First-principles data

## Ti(CH3CH(CH3)OH)(CH3CH(CH3)O)2N adsorbed on N/Ti-terminated TiN(100)
rev-vdW-DF2 results
shortest bond from adsorbate Ti to surface N: 1.95 Å
shortest bond from adsorbate Ti to surface Ti: 2.73 Å
shortest bond from adsorbate O to surface Ti: 2.15 Å
shortest bond from adsorbate N to surface Ti: 1.87 Å
longest C-C bond length within the adsorbate: 1.53 Å
longest Ti-O bond length within the adsorbate: 2.44 Å